Computed values

clean Al(111), O atom (in C12H10Co2O6; bonded to C; one of 4 alike) of reacted dicobalt hexacarbonyl tert-butylacetylene (rearranged), coverage 0.91 × 10¹⁴ cm⁻² / r2SCAN on r2SCAN+rVV10 geometries (remark: other products may be lower) / ground-state QTAIM charge of O -1.17 e / net Bader charge of the core-ionized oxygen atom, core-hole charge included -0.73 e / adsorbate's uptake of Bader electrons in response to core ionisation (overstates the charge transfer) 0.75 / spread of the O 1s initial-state shifts across like atoms (highest minus lowest) 0.18 eV
cubic yttria (Ia3̄, No. 206), F_O-Zr_Y, q = -2, 6-fold coordinated Y site, host Y–O bond lengths 2.25–2.33 Å / DFT (r2SCAN) (remark: the ground state's spin is unsure) / Bader charge of one O atom 3.3 Å from the defect center -1.45 e / Bader charge of one O atom 3.5 Å from the defect center -1.45 e / Bader charge of one O atom 3.6 Å from the defect center -1.47 e / q_Bader(O) averaged over 2 atoms 3.7 Å from the defect center -1.46 e / Bader charge of one Y atom 3.9 Å from the defect center 2.23 e / Bader charge of one Y atom 4.0 Å from the defect center 2.19 e
corundum (aluminum oxide), Y_Al-Zn_Al, charge state -1 / DFT (r2SCAN) / q_Bader(O) averaged over 2 atoms 1.5 Å from the defect center -1.54 e / Bader charge of one O atom 2.3 Å from the defect center -1.64 e / Bader charge of one O atom 2.4 Å from the defect center -1.64 e / Bader charge of one O atom 2.6 Å from the defect center -1.59 e / Bader charge of one Al atom 2.7 Å from the defect center 2.52 e / Bader charge of one O atom 2.8 Å from the defect center -1.62 e
InP(110) (clean surface), O atom (in CH3O; bonded to C, and to In of the surface) of the adsorbed product of the step MeOH → OMe* + H* (MeOH dissociates at a bond to H), coverage 0.68 × 10¹⁴ cm⁻² / r2SCAN on r2SCAN+rVV10 geometries (remark: the product may have lower forms) / ground-state QTAIM charge of O -1.17 e / net Bader charge of the core-ionized oxygen atom, core-hole charge included -0.70 e / adsorbate's uptake of Bader electrons in response to core ionisation (overstates the charge transfer) 0.31
monoclinic hafnia (P2₁/c, No. 14), Sn_Hf-Sn_Hf, charge state -2 / DFT (r2SCAN) / Bader charge of one O atom 0.9 Å from the defect center -1.30 e / Bader charge of one O atom 2.2 Å from the defect center -1.31 e / Bader charge of one O atom 2.4 Å from the defect center -1.30 e / Bader charge of one O atom 2.7 Å from the defect center -1.32 e / Bader charge of one Hf atom 2.9 Å from the defect center 2.62 e / O QTAIM charge (single atom, 3.1 Å from the defect centre, lower-valued of 2 site types there) -1.35 e
ZrO₂(1̄11) (monoclinic, hydroxylated, bridging OH at 4.5 nm⁻²), surface O atom (bonded to H and Zr, and to Hf of the adsorbate; 0.3 Å above the adsorbate-free surface's top heavy atom) beside intact adsorbed Hf(NEtMe)4, coverage 0.75 × 10¹⁴ cm⁻² / r2SCAN on r2SCAN+rVV10 geometries (remark: at best metastable, as a reacted form is lower; a bond of the surface opens) / ground-state QTAIM charge of O -1.29 e / net Bader charge of the core-ionized oxygen atom, core-hole charge included -0.85 e
Ge(100)-(2×1), with one OH and one H on each dimer, and every OH on the same side of the row, surface O atom (bonded to H and Ge, and to Al of the adsorbate; 0.1 Å below the adsorbate-free surface's top heavy atom) beside the adsorbed product of the step O-H* + AlMe2(OiPr) → O-AlMe(OiPr)* + CH4, coverage 0.78 per nm² / r2SCAN on r2SCAN+rVV10 geometries (remark: the product may have lower forms) / ground-state QTAIM charge of O -1.34 e / net Bader charge of the core-ionized oxygen atom, core-hole charge included -0.84 e
hafnium orthosilicate (I4₁/amd, No. 141), B_Si-Hᵢ, charge 0, atom: O with 1 H at 0.97 Å, 2 Hf at 2.10 to 2.21 Å and 1 B at 2.26 Å, 1.0 Å from the defect / DFT (r2SCAN) / O Bader charge q (ground state) -1.32 e / change in O Bader charge relative to the perfect crystal 0.16 e
hexagonal La2O3 (P-3m1), Zr on La's site next to a vacancy of O, charge +1, on the O site with 6 La at 2.73 Å / DFT (r2SCAN) / Bader charge of one O atom 3.2 Å from the defect center -1.35 e / Bader charge of one O atom 3.3 Å from the defect center -1.36 e / O QTAIM charge (single atom, 3.4 Å from the defect centre, lower-valued of 2 site types there) -1.43 e / net Bader charge of one oxygen atom located 3.4 Å from the center of the defect, for the higher-valued of 2 kinds of site there -1.36 e / Bader charge of one O atom 3.6 Å from the defect center -1.37 e / Bader charge of one La atom 4.0 Å from the defect center 2.09 e
clean Ir(111), O atom (in C5O5W; bonded to C; O-C 1.14 Å; one of 3 alike) of the adsorbed product of the step W(CO)6 → W(CO)5* + CO*, coverage 0.98 × 10¹⁴ cm⁻² / r2SCAN on r2SCAN+rVV10 geometries (remark: the product may have lower forms) / ground-state QTAIM charge of O -1.12 e / net Bader charge of the core-ionized oxygen atom, core-hole charge included -0.72 e / adsorbate's uptake of Bader electrons in response to core ionisation (overstates the charge transfer) 0.86 / spread of the O 1s initial-state shifts across like atoms (highest minus lowest) 0.12 eV
wurtzite ZnO(101̄0) fluorinated to 11.9 F/nm², surface O atom (bonded to 3 Zn; 2.7 Å below the adsorbate-free surface's top heavy atom) beside intact adsorbed hexafluoroacetylacetone (enol), coverage 0.75 × 10¹⁴ cm⁻² / r2SCAN on r2SCAN+rVV10 geometries (remark: the surface is metastable, as it has a lower form; at best metastable, as a reacted form is lower; a bond of the surface opens) / ground-state QTAIM charge of O -1.25 e / net Bader charge of the core-ionized oxygen atom, core-hole charge included -0.77 e
bare β-Ga2O3(010), surface O atom (bonded to 2 Ga, and to Ga of the adsorbate; 0.3 Å above the adsorbate-free surface's top heavy atom) beside reacted GaMe3 (split into C2H6Ga (on O) and CH3 (on Ga)), coverage 0.73 per nm² / r2SCAN on r2SCAN+rVV10 geometries (remark: the surface is metastable, as it has a lower form; other products may be lower) / ground-state QTAIM charge of O -1.28 e / net Bader charge of the core-ionized oxygen atom, core-hole charge included -0.79 e
4H-silicon carbide, Sc_Si-Oᵢ, 4H polytype, charge -3, on the Si site with 4 C at 1.88 to 1.89 Å, atom: O with 3 Si at 1.76 to 1.78 Å, 1 Sc at 1.98 Å and 2 C at 2.29 Å, part of the defect / DFT (r2SCAN) / O Bader charge q (ground state) -1.65 e
α-cristobalite SiO₂(101) with 4.9 Q³ silanols/nm², surface O atom (bonded to H and Si, and to Al of the adsorbate; 0.1 Å above the adsorbate-free surface's top heavy atom) beside intact adsorbed Al(NEt2)3, coverage 0.61 × 10¹⁴ cm⁻² / r2SCAN on r2SCAN+rVV10 geometries (remark: at best metastable, as a reacted form is lower) / ground-state QTAIM charge of O -1.53 e / net Bader charge of the core-ionized oxygen atom, core-hole charge included -0.98 e
rhombohedral LAO, F_O-N_O, charge state 0 / DFT (r2SCAN) / Bader charge of one O atom 4.9 Å from the defect center -1.57 e
C-type scandia, Mg_Sc-Hᵢ, q = 0, 6-fold coordinated Sc site, host Sc–O bond lengths 2.08–2.16 Å / DFT (r2SCAN) / Bader charge of one O atom 1.4 Å from the defect center -1.46 e / Bader charge of one O atom 1.6 Å from the defect center -1.43 e / Bader charge of one O atom 2.5 Å from the defect center -1.41 e / q_Bader(O) averaged over 2 atoms 2.6 Å from the defect center -1.42 e / Bader charge of one O atom 2.8 Å from the defect center -1.42 e / q_Bader(Sc) averaged over 5 atoms 3.2 Å from the defect center 2.07 e
clean anatase TiO₂(101), surface O atom (bonded to 2 Ti, and to Cl of the adsorbate; 0.1 Å above the adsorbate-free surface's top heavy atom) beside reacted ClF3 (split into ClF2 (on O) and F (on Ti)), coverage 0.86 × 10¹⁴ cm⁻² / r2SCAN on r2SCAN+rVV10 geometries (remark: other products may be lower) / ground-state QTAIM charge of O -0.98 e / net Bader charge of the core-ionized oxygen atom, core-hole charge included -0.65 e
bare TiN(100), O atom (in C4H10O3P; bonded to P, and to Ti of the surface; one of 2 alike) of reacted BuPO3H2 (split into C4H10O3P (on Ti) and H (on Ti)), coverage 0.56 per nm² / r2SCAN on r2SCAN+rVV10 geometries (remark: other products may be lower) / ground-state QTAIM charge of O -1.47 e / net Bader charge of the core-ionized oxygen atom, core-hole charge included -0.86 e / adsorbate's uptake of Bader electrons in response to core ionisation (overstates the charge transfer) 0.33
argutite (germania), Ga_Ge-V_O, charge state -1 / DFT (r2SCAN) (remark: the vacancy's electrons may be shared out unevenly) / q_Bader(O) averaged over 4 atoms 2.1 Å from the defect center -1.30 e / q_Bader(Ge) averaged over 2 atoms 2.5 Å from the defect center 1.97 e / Bader charge of one O atom 2.9 Å from the defect center -1.30 e / q_Bader(Ge) averaged over 2 atoms 3.0 Å from the defect center 2.58 e / Bader charge of one O atom 3.0 Å from the defect center -1.28 e / q_Bader(O) averaged over 4 atoms 3.3 Å from the defect center -1.29 e
HfZrO4 (Pc), Al on Hf's site next to La on Zr's site, polar orthorhombic phase, Hf and Zr in alternate (001) planes, charge -2, atom: O with 1 Al at 1.82 Å, 1 Hf at 2.04 Å and 1 La at 2.43 Å, 1.8 Å from the defect / DFT (r2SCAN) / O Bader charge q (ground state) -1.44 e / change in O Bader charge relative to the perfect crystal -0.12 e
cobalt disilicide (Fm3̄m, No. 225), oxygen hopping between interstitial positions, highest TS for 3D diffusion, O coordination: 2 Si + 1 Co, off-lattice host Co / DFT (r2SCAN) / partial charge on oxygen from Bader analysis -1.58 e / Bader atomic volume of oxygen 10.9 Å³
bare Cu(100), O atom (in CO; bonded to C) of the adsorbed product of the step CoCp(CO)2 → Co(C5H5)(CO)* + CO*, coverage 0.99 per nm² / r2SCAN on r2SCAN+rVV10 geometries (remark: the product may have lower forms) / ground-state QTAIM charge of O -1.10 e / net Bader charge of the core-ionized oxygen atom, core-hole charge included -0.74 e / adsorbate's uptake of Bader electrons in response to core ionisation (overstates the charge transfer) 1.02
hydroxylated rutile SnO2(110), with 4.7 terminal OH and 4.7 bridging OH per nm², surface O atom (bonded to 3 Sn, and to Zn of the adsorbate; 2.1 Å below the adsorbate-free surface's top heavy atom) beside the adsorbed product of the step O-H* + O-ZnEt* → (O)2Zn* + C2H6 (earlier: ZnEt2 binds at O-H and loses Et as C2H6), coverage 0.78 per nm² / r2SCAN on r2SCAN+rVV10 geometries (remark: the product may have lower forms) / ground-state QTAIM charge of O -1.31 e / net Bader charge of the core-ionized oxygen atom, core-hole charge included -0.82 e
tetragonal STO, Al_Ti-V_O, charge +1, on the O site with 2 Ti at 1.96 Å and 4 Sr at 2.76 Å / DFT (r2SCAN) / q_Bader(O) averaged over 4 atoms 2.0 Å from the defect center -1.45 e / Bader charge of one O atom 2.9 Å from the defect center -1.47 e / q_Bader(Sr) averaged over 4 atoms 3.0 Å from the defect center 1.62 e / Bader charge of one Ti atom 3.2 Å from the defect center 2.20 e / q_Bader(O) averaged over 4 atoms 3.4 Å from the defect center -1.32 e / Bader charge of one Sr atom 3.9 Å from the defect center 1.63 e